First-principles data

We ran RPBE//r²SCAN+rVV10 on the reaction 1/2 H2(g) → H(surface) on H-covered GaN(10-10) at a coverage of 18.3 H atoms/nm², starting from the clean surface (in-plane supercell area: 0.99 nm2) (remark: not checked against measurements; a rebuilt layer, which a real surface needn't reach) and found that its mean reaction energy between zero coverage and this coverage is -0.44 eV and its average ΔE of reaction over the coverage range from 12.2 per nm² to the present coverage is 0.21 eV.
When the recoil ejection of ZnCl from the surface of a-InGaZnO4, initially bare, with O swapped for 2 Cl at 0.9 nm⁻² (single trajectory, E_recoil = 12.04 eV, ZnCl with its bridging ligands kicked collectively along the outward normal, 2 Zn–O + 1 Zn–Cl + 1 Cl–Zn bonds to the surface, Zn depth 1.37 Å below the top atom, cell area 1.16 nm², 0 K) is calculated with r²SCAN molecular dynamics (remark: a learned potential made the glass), the greatest atomic displacement in the substrate at the instant the recoiling ZnCl escapes is 0.93 Å.
We ran ωB97M-V/SMD//B3LYP-D4 on the transformation of HCl plus AlCl2(SbH2)(H2O) into AlCl3(H2O) plus SbH3 under aqueous conditions (1 mol dm⁻³ in pure water, undissociated forms, no explicit solvent) (remark: checked against only a few measurements) and found that its Gibbs free energy of reaction at 25 °C is -110.3 kJ mol⁻¹ and its electronic reaction energy is -106.4 kJ mol⁻¹.
We ran r2SCAN on an O atom (bonded to 3 In at 2.08 to 2.13 Å) (the higher in coupling of 2 such) in amorphous In-Ga-Zn-O (In:Ga:Zn = 3:1:1) (quenched, defect-free, sample ID 8) (remark: such values missed their lab check; a learned potential made the glass) and found that its oxygen-17 quadrupolar coupling C_Q is 5.44 MHz and its quadrupolar asymmetry parameter ηQ is 0.49.